DFT results

Within PBE+rVV10L, cubic Ag2SnBr6 [No. 225] is found to have a calculated band gap of 0.66 eV.
orthorhombic NbWCN [No. 25] (+4.5% shear strain between [010] and [001]) was studied in GGA-PBEsol, where its calculated band gap equals 0.00 eV.